Simulation summary

Sn diffusion along the coincidence interface of Cu(111) with N-terminated WC-type TaN(0001), matched at 4:3 surface cells, rotated by 30°, TaN strained by -0.6% and -0.6%
functional: PBEsol
remark: the same calculation in r2SCAN missed its lab check; an idealized interface
energy of the segregated solute minus that at its most stable site in bulk Cu: 0.05 eV

migration of germanium in the plane of the coincidence interface between Cu(111) and the Ti-terminated (111) face of TiN, matched at 4:3 surface cells, rotated by 30°, TiN strained by -2.4% and -2.4%
functional: r2SCAN
remark: this method missed its lab check; an idealized interface
energy of the segregated solute minus that at its most stable site in bulk Cu: -0.57 eV

P at the Σ11 [1-10] symmetric tilt grain boundary with (332) boundary plane in fcc Cu, 0.83 solute atoms per nm²
functional: PBEsol
remark: the same calculation in r2SCAN missed its lab check
minimum segregation energy over all sites, relative to the most stable bulk Cu site (negative if bound): -0.54 eV

Ag diffusion along the coincidence interface of Cu(111) with Si-terminated 3C-SiC(111), matched at 13:9 surface cells, rotated by 13.9°, SiC strained by -1.4% and -1.4%
functional: PBEsol
remark: the same calculation in r2SCAN missed its lab check; an idealized interface
energy of the segregated solute minus that at its most stable site in bulk Cu: -0.07 eV

Sn diffusion along the coincidence interface of Cu(111) with O-terminated α-quartz SiO2(0001), matched at 4:1 surface cells, rotated by 0°, SiO2 strained by 2.8% and 2.8%
functional: r2SCAN
remark: this method missed its lab check; an idealized interface
energy of the segregated solute minus that at its most stable site in bulk Cu: -0.71 eV

hydrogen interfacial diffusion at the coincidence-lattice interface of Cu(111) against Si3N4(0001) in its β phase, matched at 9:1 surface cells, rotated by 0°, Si3N4 strained by -0.3% and -0.3%
functional: r2SCAN
remark: this method missed its lab check; an idealized interface
energy of the segregated solute minus that at its most stable site in bulk Cu: -0.46 eV